the reaction (CH3)2NNH2* → N(CH3)2* + NH2* on Ru(0001) precovered with 1.3 dmpd per nm², 1.59 nm² cell, dmpd: 2,4-dimethylpentadienyl
functional: harmonic transition-state theory on optB88-vdW//rev-vdW-DF2
remark: the same calculation in rev-vdW-DF2 missed its lab check on clean surfaces' barriers; any barrier to entering the layer is left out; may be too fast, as any rise to the separated fragments isn't counted
log₁₀ of the reaction probability per gas-surface collision at 300 °C, without blocking by the layer: 0.0